DFT results

PET-MAD-S 1.6 (machine-learned potential) gives SrInBi2 [P4/mmm] a formation energy per atom of -0.51 eV per atom.
r²SCAN gives Au1 Co1 Cu1 In1 [P4_2/mmc, #131] (remark: not the ground state; doubtful) a formation energy per atom of 0.14 eV per atom.
TM gives Bi1 Te1 U1 [P4/nmm, #129] an average DOS within approximately ±0.4 eV of the Fermi level of 1.137 states/eV per atom, a spin polarization P close to the Fermi level of 78.70 % and a max. atomic spin moment ms of 2.583 μ_B.
SevenNet-0 (machine-learned potential) predicts that Ag1 Ir2 Mo4 Pt1 [Pmm2, #25] has an average volume per atom of 15.5 Å3/atom.
r²SCAN gives orthorhombic lanthanum orthotantalate a formation energy per atom of -3.56 eV per atom.
HSE gives CoCuAuNi2 [Pmn21] (2 + 2 superlattice) a calculated bandgap of 0.00 eV.
GGA-PBEsol gives Cr4CoRh [Pmma] (2 + 2 superlattice) a formation energy per atom of 0.12 eV per atom.
revTPSS predicts that Pd1 Ta2 [P4/nmm, #129] has a power reflection coefficient at 589 nm of 57.94 %, a refractive index at a wavelength of 589 nm of 3.724, a k at 589 nm of 3.619, a refractive index at a wavelength of 193 nm of 1.338 and a k at 193 nm of 2.774.